First-principles data

[MS2] WTe2, sheet, +4% uniaxial strain in its plane, at right angles to a shortest lattice vector, other dimensions held: electronic density of states near the Fermi level (within about 0.2 eV) = 0.190 states/eV per atom
[GFN1-xTB (tight binding)] orthorhombic ordered Si0.5Sn0.5 (space group Fmmm, no. 69) (remark: doubtful: it relaxed to a cell whose proportions differ from the given one's by over 8%): softest optical mode frequency at q = 0 (negative if unstable) = -47.94 cm^-1
[HSE06@PBE] RbAuC2N2 (space group R-3), +0.8% biaxial strain in the (0001) plane: calculated minimum vertical band gap = 4.304 eV
[rSCAN] hexagonal TaWCo6 (space group P-6m2, no. 187), biaxially strained by +0.75% in the (0001) plane: calculated energy band gap = 0.0 eV